Calculated properties

mTASK predicts that monoclinic C₄H₁₂CuN₂O₄ (space group P2₁/c, no. 14) (remark: doubtful: the run may have ended in a false, metastable or unconverged electronic or spin state) has a hole mass (harmonic mean over directions) of 6.037 m_e and a largest spin moment on one atom of 0.634 μB.